First-principles data

According to r²SCAN+rVV10, a C atom (in C11H24N3Zr; bonded to 3 H and N; one of 6 alike) of reacted ZrCp(NMe2)3 (turned into C11H24N3Zr (with H from the slab, on O)) on (101) face of alpha-cristobalite SiO$_2$ carrying 4.9 hydroxyls per square nanometre as single silanols (coverage 0.61 per nm²) (remark: other products may be lower) has a d_C-H of 1.09 Å, a d_C-N of 1.48 Å and a Δz above the uppermost heavy atom of the adsorbate-free surface of 1.0 Å.